DFT results

Task: estimate the DFT (r2SCAN) result for Bi$_2$SnPbIn$_2$ (P-6m2, #187).
Answer: bulk modulus 47 GPa

Task: estimate the DFT (r2SCAN) result for ReW$_2$C$_3$ (P6$_3$/mmc, #194).
Answer: bulk modulus 412 GPa